1. Ni2Si2Tb (I4/mmm): r2SCAN formation energy -0.9 eV per atom